{"compound": "La5FeAg2", "space_group": "Pbam", "system": "(100) surface, 9.1 Å film", "method": "r2SCAN", "average DOS within approximately ±0.2 eV of the Fermi level [states/eV per atom]": 0.963}
{"compound": "PtPdSi", "space_group": "Pnma", "system": "Pd(Pt)^{0} center, 24-atom cell, chemical potentials of the pure elements", "method": "LDA", "remark": "doubtful: it includes the strain energy of another functional's geometry", "defect formation enthalpy ΔHf [eV]": 0.07}
{"compound": "CaIr2O6", "space_group": "P-31m", "system": "(10-11) surface, 9.9 Å film", "method": "r2SCAN+D3(BJ)-ATM", "remark": "doubtful", "surface energy per unit area [J m⁻²]": 0.99}
{"compound": "Ni2AuSe3", "space_group": "P-3m1", "method": "HISS", "average DOS within approximately ±0.4 eV of the Fermi level [states/eV per atom]": 0.138}
{"compound": "TiCuAl3", "space_group": "P3m1", "method": "PBEsol+DMFT", "largest persistent d-electron local moment in the paramagnet [Bohr magnetons]": 0.266, "largest instantaneous d-electron local moment [Bohr magnetons]": 1.705, "quasiparticle mass enhancement": 1.167}
{"compound": "Ca2MgPt4Al3", "space_group": "P-4m2", "system": "Vac(Ca)^{0} center, 40-atom cell, chemical potentials of the pure elements", "method": "HSE06", "remark": "doubtful: it includes the strain energy of another functional's geometry", "defect formation enthalpy ΔHf [eV]": 3.10}
{"compound": "TiTaNb2C3", "space_group": "R3m", "method": "PBEsol", "average DOS within approximately ±0.2 eV of the Fermi level [states/eV per atom]": 0.522, "G_VRH [GPa]": 107.7, "Hill-averaged Young's modulus [GPa]": 283.8, "C11 [GPa]": 442.1, "C12 [GPa]": 123.3, "C13 [GPa]": 190.1}
{"compound": "Rb3RhF6", "space_group": "P-3m1", "method": "r2SCAN", "heat of formation [eV/atom]": -2.58}
{"compound": "MoSTe", "space_group": "P3m1", "method": "r2SCAN+D3(BJ)", "length of lattice vector a [Å]": 3.344, "cell length c [Å]": 19.92}
{"compound": "Mg5NiO6", "space_group": "C2/m", "system": "Vac(Mg)^{0} center (site 1 of 3), 36-atom cell, chemical potentials of the pure elements", "method": "optPBE-vdW", "defect formation enthalpy ΔHf [eV]": 5.55}
{"compound": "Ir3Ga2Al", "space_group": "P4/mmm", "system": "Si(Ga) center, 1 out of 8", "method": "r2SCAN", "length of lattice vector a [Å]": 2.938, "cell length c [Å]": 9.501, "⟨dNN⟩ (dopant site, 8-fold coordination) [Å]": 2.565, "relative change in mean atomic volume [%]": -0.272}
{"compound": "(1 0 0) Mg4ZnIn5 surface", "space_group": "P-1", "system": "10.1 Å thick film", "method": "PBEsol", "average DOS within approximately ±0.2 eV of the Fermi level [states/eV per atom]": 0.403}